Task: estimate the r2SCAN+rVV10 result for yttrium and vanadium co-doped tetragonal-phase Hf₀.₅Zr₀.₅O₂ (P42/nmc), at 9.38% and 9.38% of cation sites, respectively (cell and ions relaxed to zero stress, single Hf₁₃Zr₁₃Y₃V₃O₆₄ SQS cell).
Answer: mean atomic charge of Y from Bader analysis 2.26 e, mean atomic charge of Hf from Bader analysis 2.74 e, mean atomic charge of Zr from Bader analysis 2.69 e, mean atomic charge of V from Bader analysis 2.33 e and mean atomic charge of O from Bader analysis -1.32 e